formula, system, method, remark, density of states at the Fermi level in cation plane 1 [per eV per cation], density of states at the Fermi level in cation plane 2 [per eV per cation], density of states at the Fermi level in cation plane 3 [per eV per cation], density of states at the Fermi level in cation plane 4 [per eV per cation], density of states at the Fermi level in cation plane 5 [per eV per cation], density of states at the Fermi level in cation plane 6 [per eV per cation]
a shorted capacitor of polar (Pca21) ZrO2 (001) between C-ended TiC(111) electrodes, "8 cation planes thick, rock-salt TiC strained to fit the film, single domain, polarization counted from cubic fluorite, polarity named as it started, planes counted from the interface that the polarization points away from", r2SCAN+rVV10, "not checked against measurements; the film didn't stay uniform, so its phase and any polarization are only the starting ones; an electrode reconstructed; an interface reacted", 0.044, 0.0030, 0.00021, 1.9e-05, 2e-05, 0.00027
polar Pca2_1 Hf0.5Zr0.5O2(001) slab between two IrAl(110) electrodes held at the same potential, "8 cation planes thick, ordered alloy, CsCl-type IrAl strained to fit the film, abrupt single-domain model, polarization counted from cubic fluorite, polarized from bottom to top, with one O moved from the film's outermost layer into the electrode at the top interface, one per 79 Å², neutral cell, planes counted from the interface that the polarization points away from", r2SCAN+rVV10, not checked against measurements; an electrode reconstructed; the defect may be spread over several sites, 0.067, 0.0024, 0.00018, 1.2e-05, 3.3e-05, 0.00041